Simulation summary

Q: What does HSE give for orthorhombic silver aluminum telluride [Pna2₁, #33]?
A: The density is 5.244 g/cm3, the mean nearest-neighbor separation is 2.664 Å, the unit cell dimension a is 7.561 Å, the b is 8.964 Å, the lattice parameter c is 7.290 Å and the average Te-site bond length (4 nearest neighbors) is 2.721 Å.

Q: What does r²SCAN+D3(BJ) give for triclinic C₆H₅BrN₂ [P-1, #2]?
A: The density is 1.808 g/cm3, the mean nearest-neighbor separation is 1.183 Å, the unit cell dimension a is 6.463 Å, the b is 7.564 Å, the lattice parameter c is 8.211 Å and the mean first-shell distance ⟨R⟩ for the Br site is 2.081 Å.

Q: What does r²SCAN give for tetragonal Ag₃Mn₂ [I4/mmm, #139] (remark: not the ground state)?
A: The density is 8.597 g/cm3, the mean nearest-neighbor separation is 2.773 Å, the unit cell dimension a is 3.324 Å, the lattice parameter c is 15.16 Å and the average Ag-site bond length (10 nearest neighbors) is 2.845 Å.

Task: estimate the r²SCAN result for orthorhombic Zn₄RhIrSr₂ [Amm2, #38].
Answer: density 7.130 g/cm3, mean nearest-neighbor separation 2.682 Å, unit cell dimension a 7.368 Å, b 4.182 Å, lattice parameter c 11.06 Å and mean first-shell distance ⟨R⟩ for the Sr site 3.470 Å

Task: estimate the r²SCAN result for rhombohedral AlCdPTe [R3m, #160].
Answer: density 4.643 g/cm3, mean nearest-neighbor separation 2.523 Å, unit cell dimension a 4.133 Å, lattice parameter c 21.61 Å and average P-site bond length (4 nearest neighbors) 2.480 Å

Q: What does HSE give for monoclinic HfBaS₄ [C2/c, #15]?
A: The density is 4.118 g/cm3, the mean nearest-neighbor separation is 2.384 Å, the unit cell dimension a is 7.115 Å, the b is 17.68 Å, the lattice parameter c is 5.721 Å and the angle β between the conventional lattice vectors a and c is 95.39 °.

Q: What does GGA-PBEsol give for orthorhombic NiYS₃ [Pnma, #62]?
A: The density is 4.812 g/cm3, the mean nearest-neighbor separation is 2.384 Å, the unit cell dimension a is 6.870 Å, the b is 8.851 Å, the lattice parameter c is 5.534 Å and the average S-site bond length (2 nearest neighbors) is 2.312 Å.

Q: What does r²SCAN give for Y2Pt3Pd3 [Pmmm]?
A: The density is 13.04 g/cm3, the mean nearest-neighbor separation is 2.884 Å, the unit cell dimension a is 4.061 Å, the b is 4.095 Å, the lattice parameter c is 8.289 Å and the average Y-site bond length (12 nearest neighbors) is 2.899 Å.

Q: What does GGA-PBEsol give for monoclinic SnCa₂N₂ [C2/m, #12]?
A: The density is 4.598 g/cm3, the mean nearest-neighbor separation is 2.261 Å, the unit cell dimension a is 10.64 Å, the b is 4.946 Å, the lattice parameter c is 6.672 Å and the angle β between the conventional lattice vectors a and c is 111.0 °.

Task: estimate the HSE result for CsRbK2Ca4P4 [I4mm].
Answer: density 2.449 g/cm3, mean nearest-neighbor separation 3.054 Å, unit cell dimension a 7.145 Å, lattice parameter c 15.43 Å and average P-site bond length (4 nearest neighbors) 2.891 Å

Task: estimate the r²SCAN result for rhombohedral TlAgS₂ [R-3m, #166].
Answer: density 7.564 g/cm3, mean nearest-neighbor separation 2.728 Å, unit cell dimension a 3.890 Å, lattice parameter c 18.92 Å and average Tl-site bond length (6 nearest neighbors) 2.777 Å

Task: estimate the r²SCAN+rVV10 result for rhombohedral Mo₃ZrSe₈ [R-3m, #166].
Answer: density 6.425 g/cm3, mean nearest-neighbor separation 2.567 Å, unit cell dimension a 6.829 Å, lattice parameter c 19.41 Å and average Mo-site bond length (6 nearest neighbors) 2.563 Å

Task: estimate the r²SCAN result for cubic PdPtSb₄ [Fd-3m, #227].
Answer: density 9.137 g/cm3, mean nearest-neighbor separation 2.853 Å and unit cell dimension a 13.19 Å

Task: estimate the r²SCAN result for tetragonal Au₄S₃ [I4₁/amd, #141].
Answer: density 8.866 g/cm3, mean nearest-neighbor separation 2.337 Å, unit cell dimension a 7.325 Å, lattice parameter c 12.35 Å and mean first-shell distance ⟨R⟩ for the Au site 2.397 Å

Task: estimate the r²SCAN result for Be2GeSiBi4 [I-4].
Answer: density 7.167 g/cm3, mean nearest-neighbor separation 2.571 Å, unit cell dimension a 6.033 Å, lattice parameter c 12.16 Å and average Bi-site bond length (4 nearest neighbors) 2.623 Å

Q: What does HSE give for trigonal NiBe₂BaB₂O₆F₂ [P-3, #147]?
A: The density is 4.373 g/cm3, the mean nearest-neighbor separation is 1.592 Å, the unit cell dimension a is 4.574 Å, the lattice parameter c is 7.746 Å and the average Ni-site bond length (6 nearest neighbors) is 2.098 Å.

Task: estimate the r²SCAN result for tetragonal BiSn₃Ni₄Ba₂ [P-4m2, #115].
Answer: density 7.893 g/cm3, mean nearest-neighbor separation 2.805 Å, unit cell dimension a 4.643 Å, lattice parameter c 10.48 Å and mean first-shell distance ⟨R⟩ for the Ni site 2.653 Å

Task: estimate the GGA-PBEsol result for tetragonal Ga₂Cu₂Ba [P4/nmm, #129].
Answer: density 6.805 g/cm3, mean nearest-neighbor separation 2.676 Å, unit cell dimension a 4.373 Å, lattice parameter c 10.31 Å and average Ba-site bond length (16 nearest neighbors) 3.378 Å

As measured, CO2 (dry ice, Pa-3) has a density of 1.563 g/cm³.
Q: What does HSE06+D3 give for orthorhombic carbon dioxide [Pbcn, #60]?
A: The density is 1.551 g/cm3, the mean nearest-neighbor separation is 1.162 Å, the lattice parameter c is 5.978 Å and the shortest distance between carbon and a neighbouring atom is 1.162 Å.

Q: What does r²SCAN give for tetragonal CoZn₄V₄ [I4/mmm, #139]?
A: The density is 7.356 g/cm3, the mean nearest-neighbor separation is 2.509 Å, the unit cell dimension a is 8.746 Å, the lattice parameter c is 3.094 Å and the average Zn-site bond length (12 nearest neighbors) is 2.709 Å.

Task: estimate the GGA-PBEsol result for orthorhombic WCaO₃ [Imma, #74].
Answer: density 7.618 g/cm3, mean nearest-neighbor separation 2.067 Å, unit cell dimension a 5.526 Å, b 7.740 Å, lattice parameter c 5.543 Å and average Ca-site bond length (12 nearest neighbors) 2.773 Å

Task: estimate the HSE result for BSb [P42/mnm].
Answer: density 5.838 g/cm3, mean nearest-neighbor separation 2.245 Å, unit cell dimension a 6.393 Å, lattice parameter c 3.690 Å and average Sb-site bond length (4 nearest neighbors) 2.269 Å

Q: What does r²SCAN give for cubic Cu₇ScO₁₂ [Im-3, #204] (+3% (110) biaxial strain)?
A: The density is 5.911 g/cm3, the mean nearest-neighbor separation is 1.913 Å, the min. O–1NN distance is 1.838 Å, the distance from O to its farthest first-shell neighbor is 1.993 Å and the out-of-plane strain ε⊥ for the (110) orientation is -2.854 %.

Q: What does r²SCAN give for orthorhombic Au₃Ag₂Pd₄ [Immm, #71]?
A: The density is 13.97 g/cm3, the mean nearest-neighbor separation is 2.823 Å, the unit cell dimension a is 4.003 Å, the b is 8.525 Å, the lattice parameter c is 8.587 Å and the average Au-site bond length (12 nearest neighbors) is 2.846 Å.

Q: What does r²SCAN give for rhombohedral SnAg₆Rb₂Ge [R3m, #160]?
A: The density is 6.238 g/cm3, the mean nearest-neighbor separation is 2.774 Å, the unit cell dimension a is 7.155 Å, the lattice parameter c is 18.18 Å and the mean first-shell distance ⟨R⟩ for the Ag site is 2.745 Å.

Task: estimate the r²SCAN result for trigonal Ru₂CoLa₆Ba₃ [P-31m, #162].
Answer: density 5.444 g/cm3, mean nearest-neighbor separation 3.163 Å, unit cell dimension a 7.306 Å, lattice parameter c 9.941 Å and average Ru-site bond length (6 nearest neighbors) 2.839 Å

Q: What does r²SCAN give for spinel nickel cobalt sulfide (-1% (001) biaxial strain)?
A: The density is 5.104 g/cm3, the mean nearest-neighbor separation is 2.171 Å, the min. Ni–1NN distance is 2.146 Å, the distance from Ni to its farthest first-shell neighbor is 2.146 Å and the out-of-plane strain ε⊥ for the (001) orientation is 0.863 %.

Task: estimate the r²SCAN result for tetragonal La₂Mg₂Sb₂As [I4/mmm, #139].
Answer: density 5.279 g/cm3, mean nearest-neighbor separation 2.826 Å, unit cell dimension a 4.846 Å, lattice parameter c 17.28 Å and average As-site bond length (6 nearest neighbors) 2.597 Å

Task: estimate the GGA-PBEsol result for orthorhombic MnIr₅Ta₂ [Amm2, #38].
Answer: density 19.80 g/cm3, mean nearest-neighbor separation 2.689 Å, unit cell dimension a 4.430 Å, b 5.503 Å, lattice parameter c 9.481 Å and average Mn-site bond length (12 nearest neighbors) 2.727 Å

Q: What does r²SCAN give for trigonal Rh₃Fe₂Ge [P-3m1, #164]?
A: The density is 10.13 g/cm3, the mean nearest-neighbor separation is 2.544 Å, the unit cell dimension a is 4.223 Å, the lattice parameter c is 10.47 Å and the mean first-shell distance ⟨R⟩ for the Rh site is 2.679 Å.

In the lab, MoC (hexagonal close-packed) shows a density of 8.88 g/cm³ (theoretical density).
Q: What does r²SCAN give for cubic molybdenum monocarbide [F-43m, #216]?
A: The density is 7.016 g/cm3, the mean nearest-neighbor separation is 2.025 Å, the unit cell dimension a is 4.676 Å and the shortest distance between molybdenum and a neighbouring atom is 2.025 Å.

Task: estimate the r²SCAN+D3(BJ) result for monoclinic C₁₄H₈Te₂ [P2₁/c, #14].
Answer: density 2.318 g/cm3, mean nearest-neighbor separation 1.243 Å, unit cell dimension a 11.96 Å, lattice parameter c 8.602 Å and angle β between the conventional lattice vectors a and c 109.8 °